Computed values

Q: What does r²SCAN give for Au2CdPbS3Te (space group Cm, No. 8) (on the lattice of Ag2CdPbS3Te) (remark: doubtful: a control may not isolate what it is meant to, or may not be quite as described)?
A: The compression modulus is 32 GPa.

Q: What does HSE give for Be3HgS4 (space group P-43m)?
A: The lowest ω_opt(Γ) (< 0 if imaginary) is 91.13 cm-1.

Q: What does r2SCAN+D3(BJ) give for C2H12Ga2N2 (space group P21/c) (at 8 GPa)?
A: The largest Ga–ligand distance in the first coordination shell is 1.558 Å and the ΔV/V0 is -25.41 %.

Q: What does HSE give for NbPtAg3Pd (space group Pm) (Pm order)?
A: The electronic density of states near the Fermi level (within about 0.4 eV) is 0.509 states/eV per atom.

Task: estimate the r²SCAN result for YNbSe4 (space group C2/c, No. 15) (+1.5% biaxial strain in the (100) plane).
Answer: largest Se–ligand distance in the first coordination shell 3.025 Å and out-of-plane strain ε⊥ for the (100) orientation -1.202 %

Q: What does GGA-PBEsol give for Sn7S2Se2Te3 (space group C2/m, No. 12) (-3% uniaxial strain along [100])?
A: The largest Sn–ligand distance in the first coordination shell is 3.153 Å and the mean transverse normal strain is 0.562 %.

Q: What does vdW-DF3-opt1 give for NbWMoTe6 (space group P3m1)?
A: The mean atomic volume is 25.5 Å^3/atom.

Q: What does r²SCAN give for MgAg2ZrSe4 (space group I-4, No. 82) (+3.6% biaxial strain in the (001) plane)?
A: The me* is 0.76 m_e.

Task: estimate the HSE result for LuFeNO (space group P4/mmm) (spins up-down-up-down).
Answer: net magnetic moment μ 0.00 μ_B/atom

Task: estimate the MACE-MPA-0 (machine-learned potential) result for Ta4Fe5Ge (space group P4/mmm, No. 123).
Answer: lowest ω_opt(Γ) (< 0 if imaginary) 52.15 cm-1

Task: estimate the r2SCAN+D3(BJ) result for C7H5Cl2NO2 (space group P-1, No. 2) (remark: doubtful).
Answer: me* 3.46 m_e

Task: estimate the LDA result for Ti2VMo2 (space group R-3m, No. 166) (remark: doubtful: it includes the strain energy of another functional's geometry).
Answer: ΔHf -0.08 eV atom⁻¹

Q: What does HSE give for Ti5Nb4Ir (space group P4/mmm, No. 123) (on the lattice of Ti5Mo4Ir)?
A: The electronic density of states near the Fermi level (within about 0.2 eV) is 1.086 states/eV per atom.

Task: estimate the HSEsol result for SrZn2O3 (space group Immm, No. 71).
Answer: compression modulus 142 GPa

Q: What does rev-vdW-DF2 give for Sn4CGe3 (space group P3m1, No. 156) (remark: doubtful)?
A: The electronic density of states near the Fermi level (within about 0.2 eV) is 0.264 states/eV per atom.

Q: What does MACE-MPA-0 (machine-learned potential) give for Ir4N (space group Pm-3m)?
A: The compression modulus is 283 GPa.

Task: estimate the HSE result for MgCdS2 (space group P3m1, No. 156) (+2% biaxial strain in the (10-10) plane).
Answer: mean atomic volume 24.6 Å^3/atom

Task: estimate the HSE result for B2 IrAl (space group Pm-3m).
Answer: electronic density of states near the Fermi level (within about 0.2 eV) 0.155 states/eV per atom

Task: estimate the GGA-PBEsol result for CaIr2In2 (space group P21/m, No. 11).
Answer: mean atomic volume 21.5 Å^3/atom

Q: What does HSE give for In3Al2P3As2 (space group R3m, No. 160) (-3.6% biaxial strain in the (0001) plane)?
A: The calculated band gap is 1.32 eV.

Q: What does GGA-PBEsol give for LiSc2NbO6 (space group R3, No. 146)?
A: The ΔHf is -3.13 eV atom⁻¹.

Task: estimate the GGA-PBEsol result for SrMgAl4 (space group P6/mmm) (on the lattice of SrMgGa4).
Answer: compression modulus 64 GPa

Task: estimate the LDA result for Pt7Pd2 (space group P-62m, No. 189).
Answer: electronic density of states near the Fermi level (within about 0.2 eV) 1.877 states/eV per atom

Q: What does r2SCAN+D3(BJ) give for LuI3 (space group P63/m, No. 176) (+5.4% shear strain between [0001] and [11-20]) (remark: doubtful: the differences between the cells may be largely numerical noise or rounding)?
A: The me* is 0.81 m_e.

Task: estimate the r²SCAN result for wurtzstannite Cu2CdGeS4 (-0.5% biaxial strain in the (010) plane).
Answer: E_strained − E_unstrained 0.469 meV/atom and mean biaxial stress (tension positive) -0.664 GPa

Task: estimate the PET-OMAD-S (machine-learned potential) result for Ga2Al2AsSb3 (space group Fmm2, No. 42) (Aem2 order).
Answer: total energy with respect to the Pmm2-ordered phase -3.118 meV/atom

Q: What does GGA-PBEsol give for K5AgO2Te (space group P4/mmm, No. 123)?
A: The C13 is 15.30 GPa, the C33 is 52.84 GPa, the C44 is 7.77 GPa, the Poisson's ratio (Hill) is 0.298, the polycrystalline longitudinal sound velocity is 3.667 km/s and the aggregate shear-wave velocity VS is 1.968 km/s.

Task: estimate the PET-OMat-S (machine-learned potential) result for CoIrAl (space group F-43m).
Answer: G_VRH 28.79 GPa, aggregate Young's modulus Y (VRH) 81.21 GPa, C11 181.0 GPa, C12 136.5 GPa, C44 34.17 GPa and Poisson's ratio (Hill) 0.411

Q: What does HSE06+D3 give for CdI2-type SiS2 (+6.75% shear strain between [0001] and [11-20])?
A: The calculated minimum direct band gap is 2.840 eV, the hole effective mass (harmonic mean over directions) is 0.494 m_e, the E_strained − E_unstrained is 1.569 meV/atom and the shear stress is 0.412 GPa.

Task: estimate the BEEF-vdW result for CoPt2Cu (space group P4/mmm, No. 123).
Answer: net magnetic moment μ 0.64 μ_B/atom

Task: estimate the GGA-PBEsol result for NiPtTe10 (space group C2/m, No. 12) (+1% biaxial strain in the (001) plane).
Answer: mean atomic volume 27.9 Å^3/atom

Task: estimate the r2SCAN+D3(BJ) result for Sb3Ga3N5As (space group P3m1) (at 2 GPa).
Answer: cell parameter a 3.228 Å, unit cell dimension c 22.13 Å, D_calc 5.984 g/cm^3, avg. NN distance rNN 2.039 Å, shortest Ga–neighbor distance in the first coordination shell 1.868 Å and largest Ga–ligand distance in the first coordination shell 1.881 Å